| Compound | Space group | Functional | Remark | Bulk modulus [GPa] |
|---|---|---|---|---|
| ordered ZnS0.375Se0.125Te0.5 | No. 156 | GGA-PBEsol | - | 59 |
| PdPtTi2 | No. 65 | EAM (force field) | - | 147 |
| ordered TiNiGe0.5Si0.5 | No. 99 | GGA-PBEsol | - | 171 |
| VCaB4 | No. 191 | HSE | - | 194 |
| Ru3WSi4 | No. 146 | GGA-PBEsol | - | 236 |
| BiSbS2O2 | No. 63 | MACE-MPA-0 (machine-learned potential) | - | 92 |
| Pd6MgSr | No. 123 | PET-MAD-S 1.6 (machine-learned potential) | - | 103 |
| ordered GeS0.25Se0.5Te0.25 | No. 65 | SevenNet-0 (machine-learned potential) | - | 61 |
| ReTi2Hf | No. 71 | GGA-PBEsol | - | 150 |
| Ca2MoO5 | C2 | GGA-PBEsol | - | 80 |
| PtIrRuTi | No. 47 | MACE-MPA-0 (machine-learned potential) | - | 266 |
| Lu2Ba3Se6 | No. 139 | GGA-PBEsol | - | 44 |
| PtLa2Ge | No. 38 | HSE | - | 73 |
| Al2CuIr | No. 225 | HISS | - | 189 |
| La2Ti2O7 | C2/m | MACE-MPA-0+D3(BJ) (machine-learned potential) | - | 93 |
| PtCo3Fe2 | No. 99 | GGA-PBEsol | doubtful: it relaxed to a cell whose proportions differ from the given one's by over 8% | 227 |
| Pb2PdLaSi | No. 107 | GGA-PBEsol | - | 77 |
| InMg3Ba2 | No. 166 | GGA-PBEsol | - | 27 |
| WMoTaC3 | P-6 | PET-OMat-S (machine-learned potential) | - | 329 |
| SnPd2Ba | No. 166 | GGA-PBEsol | - | 60 |
| ordered Ba0.5Sr0.5 | No. 221 | r²SCAN | - | 10 |
| SnHfSe3S | No. 8 | PET-OMat-S+D3(BJ) (machine-learned potential) | - | 36 |
| LiCuInAlSe4 | I-4 | PET-OMat-S (machine-learned potential) | - | 45 |
| Al10MoNb | No. 149 | GGA-PBEsol | - | 120 |
| Zn2AuNiSr | No. 63 | BEEF-vdW | - | 58 |
| BaLaCu4 | P6/mmm | GGA-PBEsol | - | 56 |
| SnRbAs | No. 156 | GGA-PBEsol | - | 27 |
| CrInCaF6 | No. 149 | SevenNet-l3i5 (machine-learned potential) | - | 30 |
| Rh2Pt5Ni | No. 139 | MACE-MPA-0 (machine-learned potential) | - | 248 |
| GaIn2N3 | No. 164 | PET-OMAD-S (machine-learned potential) | - | 181 |
| GaAlSrSe4 | No. 40 | GGA-PBEsol | - | 34 |
| TiBe5 | No. 191 | HISS | - | 136 |